DFT results

Fe4O5 (Cmcm, no. 63) was studied in r2SCAN, where its total magnetic moment per atom equals 0.0 Bohr magnetons per atom.